DFT results

| Formula | Symmetry | Case | Method | Result | experiment |
|---|---|---|---|---|---|
| Ag(100)\|NiO\|NiO\|MgO at +0.6% strain | - | - | VASP (PBE+U) | E_vac − E_F 2.94 eV; ΔE_ordering 48.5 meV; work of separation (WoS) 0.468 J/m² | - |
| PbLa2F2 | P-3m1, #164 | - | HSE06 hybrid DFT | calculated electronic band gap 0.3 eV | - |
| GaAs with 20% InAs, doped with 10^20.6 cm⁻³ Be and 10^19.7 cm⁻³ Se, grown at 900 °C with anion share 0.8 | - | - | VASP (PBEsol with hybrid band edges) | log10 hole carrier concentration (cm-3) 20.22; acceptor level measured from the valence-band edge 0.0191 eV; base-10 logarithm of the compensating charge per cubic centimeter 19.98; supersaturation in energy terms 0.152 eV | - |
| RuIn2 | Fm-3m, #225 | - | DFT (PBE) | total magnetic moment per atom 0.0 Bohr magnetons per atom | - |
| TiRe | Pm-3m, #221 | - | DFT (PBE) | crystal density 12.83 g cm⁻³; energy relative to the most stable decomposition products -103 meV atom⁻¹; cohesive energy 6.94 eV per atom; D(E_F) 0.72 per eV per atom | - |
| 720 °C-grown AlAs + 39% GaAs alloy (anion share 0.5, Be dopant at 10^18.5 atoms/cm³) | - | - | HSE (33% exact exchange) defect energies in mass action | log10 hole carrier concentration (cm-3) 18.32; solid solubility as log10(atoms/cm³) 18.92; supersaturation in energy terms -0.156 eV | - |
| RbLi3Pt6 | P-62m, #189 | (0001) facet | DFT (PBE) | WF 1.4 eV | - |
| orthorhombic calcium stannate | - | start: r²SCAN | GW (G₀W₀@r2SCAN) | calculated electronic band gap 4.8 eV | band gap 4.4 eV (orthorhombic perovskite) |
| Na2ZrF6 | Pmn21 | - | DFT (PBEsol) | enthalpy of formation -3.4 eV per atom | - |
| HfO2: polar orthorhombic HfO2 with 4 C and 1 N added, and 3 O removed, in charge state +1, structure 6e3ebc | - | - | r2SCAN meta-GGA | total energy change from the initial state -7.03 eV | - |
| GdNiSb2 | P4/nmm, #129 | - | r2SCAN meta-GGA | volume 23 A^3/atom | - |
| Rb8Nb2O9 | P-1, #2 | - | r2SCAN meta-GGA | volume 23 A^3/atom | - |